{"compound": "bare (100) face of Si0.5Ge0.5 reconstructed into a p(2×2) pattern of tilted dimers", "system": "one impact of a neutral 25 eV Ar atom, normal impact, in-plane distance from the aim point 0.68 Å for Ge (depth 4.4 Å) and 1.25 Å for Si (depth 5.8 Å), sample at 0 K, depths referenced to the topmost host atom, negative outward", "method": "r²SCAN molecular dynamics", "remark": "the slab is thin for this impact; one trajectory, not a mean", "depth of the projectile at t = 38.1 fs [Å]": 1.76, "depth of the projectile at t = 45.3 fs [Å]": 2.38, "depth of the projectile at t = 54.7 fs [Å]": 2.94, "depth of the projectile at t = 94 fs [Å]": 2.35, "depth of the projectile at t = 215.2 fs [Å]": 1.13, "depth of the projectile at t = 359.2 fs [Å]": -0.45}
{"compound": "LiSrGe2", "space_group": "Pnma", "system": "r2SCAN structure, axes b < a < c", "method": "r²SCAN + Boltzmann transport with a constant mean free path", "remark": "this method missed its lab check; so anisotropic that a polycrystal's value can lie far from the mean", "apparent carrier conc. n_Hall at 295 K (from magnitude of avg. RH) [×10²² cm⁻³]": 1.34, "μH/λ at 295 K (mean free path λ in nm) [cm² V⁻¹ s⁻¹]": 1.47}
{"compound": "Si", "system": "vanadium interstitial, charge 0, spin 5/2, about Td symmetry, nucleus: V with 10 Si at 2.49 to 2.73 Å, part of the defect and with the most spin", "method": "r²SCAN on HSE06 geometries", "remark": "not checked against measurements; the ground state is unsure", "vanadium-51 quadrupolar coupling CQ [MHz]": 0.00}
{"compound": "amorphous InZnO_x (In/Zn = 5/1)", "system": "Zn atom (bonded to 4 O; 2.02 Å from the defect) at an O vacancy (charge +2; the missing O was bonded to 2 In and 1 Zn; nearest metals In at 1.9 Å, Zn at 2.0 Å, In at 2.2 Å, In at 3.0 Å and In at 3.2 Å)", "method": "LAK on r²SCAN geometries", "remark": "such values missed their lab check; a learned potential made the glass; the structure isn't a minimum in HSE06", "electric quadrupole interaction constant C_Q(⁶⁷Zn) [MHz]": -25.3}
{"compound": "rutile TiO2 supercell (8 formula units) containing 1 oxygen vacancy and 1 Mg substituting for Ti", "system": "(101) film commensurately strained to a SnO2 substrate, minimum-energy configuration among those examined, P1, ideal rutile crystal axes, single domain, 0 K, all strains held constant", "method": "DFT (LDA)", "remark": "the same calculation in r2SCAN+rVV10 missed its lab check; for one orientation of the dopants; the cell is polar, so this may be a frozen ferroelectric's response; undoped rutile TiO2 comes out much too soft", "avg. static dielectric constant κ": 94.1, "out-of-plane ε(0)": 108, "total (electronic + ionic) dielectric constant along a": 71.4, "total (electronic + ionic) dielectric constant along b": 63.0, "static permittivity parallel to the c axis": 148}
{"compound": "a stack of GeO2 on Ge(001) (model 2)", "system": "interface 1", "method": "HISS", "remark": "one small model of the interface; the same calculation in HSE06 missed its lab check", "valence band edge of Ge relative to that of amorphous GeO2 [eV]": 3.71, "conduction band edge offset between Ge and amorphous GeO2 (positive when the Ge edge is lower) [eV]": 1.64}
{"compound": "quartz (SiO2)", "space_group": "P3221, No. 154", "system": "Ge–N complex (Ge_Si–N_O), charge -1, atom: O with 1 Si at 1.60 Å and 1 Ge at 1.79 Å, 1.8 Å from the defect", "method": "PBEsol ΔSCF on r²SCAN geometries", "remark": "such values missed their lab check", "ΔBE(O 1s) vs. defect-free bulk [eV]": -1.73}
{"compound": "gas-phase ion-pair formation e⁻ + Co(CO)2(NO)(OH2) → Co(CO)(NO)(OH2)⁻ (as loosely held pieces) + CO⁺ + e⁻", "method": "r²SCAN-D4//ωB97X-D3(BJ)", "remark": "not checked against measurements", "thermodynamic energy threshold E_thr at 0 K [eV]": 14.42}